Simulation summary

In0.1875Al0.125Ga0.6875As/In0.25Al0.25Ga0.5As heterojunction on a (001) GaAs substrate; HSE06+SOC; conduction band offset of In0.25Al0.25Ga0.5As with respect to In0.1875Al0.125Ga0.6875As: 0.0978 eV; valence band offset of In0.1875Al0.125Ga0.6875As with respect to In0.25Al0.25Ga0.5As: 0.0547 eV; theoretical energy gap of In0.1875Al0.125Ga0.6875As: 1.23 eV; theoretical energy gap of In0.25Al0.25Ga0.5As: 1.38 eV
ML WSSe (S side down) on an IrO2(110) electrode; r²SCAN+rVV10 with HSE06 band edges (remark: this method failed a lab check: a barrier's change between two contacts, against spectra); Schottky barrier to the conduction band: 1.26 eV; Schottky barrier to the valence band: 0.673 eV
NbRuSb(110)/CuAlTe2(110) stack; r²SCAN+rVV10 with HSE06 band edges; valence band offset of NbRuSb with respect to CuAlTe2: 0.762 eV; conduction band offset of NbRuSb with respect to CuAlTe2: -0.356 eV
GeSe(100) on CdTe(110); r²SCAN+rVV10; separation work: 0.226 J/m^2; shortest nearest-neighbour distance across the interface: 3.28 Å; interface dipole potential step ΔV: 0.219 eV